an La_Hf–V_O pair at the 180° domain wall lying in the (010) plane of the polar o-phase (Pca2₁) of HfO2 (with the tetragonal pattern reversed and the polar layers in register, which is locally Pbca, charge +1, defect at (0, 0, 0) and (-0.25, -0.25, -0.25) of the non-polar parent's cell, 3-fold O site, one defect per 53 Å² of wall, wall moving with oxygen crossing the cation plane) was studied in r2SCAN+rVV10 (remark: not checked against measurements), where its energy barrier for moving the defect-free domain wall over the same wall area equals 0.826 eV.

Within HSE06 on r2SCAN+rVV10 geometries, C replacing N at the 180° (21-30) DW in wurtzite-phase AlN (an IDB* with a kink every 2½ cells, whose step moves those kinks, charge -1, one defect per 123 Å² of wall) (remark: not checked against measurements) is found to have an energy barrier for moving the defect-free domain wall over the same wall area of 1.497 eV.